Relaxed structures from a DFT study of the aqueous cleavage of the Si-O bond of SiF3-OSiH3 (a cluster model of SiO2) by water; 1 further explicit water

They can include metastable forms and fragments. Learned potentials proposed many of the starting structures.

The reactants' complex (3 F, 7 H, 3 O and 2 Si atoms, singlet), relaxed in B3LYP-D4 in a continuum of water:
15
pbc="F F F"
F 2.223 1.766 -1.512
Si 1.171 0.823 -0.776
F 0.477 0.005 -1.943
F 2.058 -0.161 0.094
O 0.187 1.73 0.061
Si -1.14 1.967 1.038
O -0.607 -1.164 0.45
O 0.751 -3.231 -0.898
H -1.261 3.43 1.211
H -2.341 1.425 0.369
H -0.909 1.31 2.341
H -1.549 -1.256 0.236
H -0.554 -1.346 1.401
H 1.207 -2.801 -1.636
H 0.284 -2.499 -0.438

The products' complex (3 F, 7 H, 3 O and 2 Si atoms, singlet), relaxed in B3LYP-D4 in a continuum of water:
15
pbc="F F F"
F -2.003 -1.17 -2.021
Si -2.209 -1.252 -0.446
F -3.735 -1.616 -0.208
F -1.359 -2.51 0.027
O 0.549 0.999 0.244
Si 1.436 1.885 1.335
O 1.56 -0.905 -1.287
O -1.864 0.088 0.323
H 2.442 2.716 0.629
H 0.465 2.747 2.044
H 2.13 0.995 2.298
H 1.497 -1.764 -0.838
H 1.035 -1.012 -2.097
H -0.933 0.489 0.331
H 0.99 0.309 -0.334

An intermediate (3 F, 7 H, 3 O and 2 Si atoms, singlet), relaxed in B3LYP-D4 in a continuum of water:
15
pbc="F F F"
F -1.057 1.221 -2.274
Si -0.715 0.057 -1.2
F -0.328 -1.028 -2.405
F -1.976 -0.831 -0.701
O 0.711 -0.055 -0.421
Si 2.125 -0.908 -0.548
O -1.184 1.342 0.107
O -0.87 0.61 2.558
H 2.955 -0.533 0.619
H 2.826 -0.548 -1.802
H 1.852 -2.364 -0.524
H -1.064 1.056 1.081
H -2.059 1.758 0.028
H 0.07 0.476 2.764
H -1.284 -0.253 2.719

An intermediate (3 F, 7 H, 3 O and 2 Si atoms, singlet), relaxed in B3LYP-D4 in a continuum of water:
15
pbc="F F F"
F -0.67 2.114 0.301
Si 0.791 1.416 0.209
F 1.585 2.861 0.445
F 1.334 1.271 -1.312
O -0.106 -0.213 -0.044
Si 0.053 -1.658 0.843
O 1.502 0.648 1.477
O -1.751 -0.134 -1.966
H -0.353 -1.433 2.242
H 1.436 -2.157 0.735
H -0.888 -2.58 0.17
H 2.143 1.158 1.993
H -0.787 -0.212 -0.826
H -1.62 -0.856 -2.603
H -2.67 -0.225 -1.665
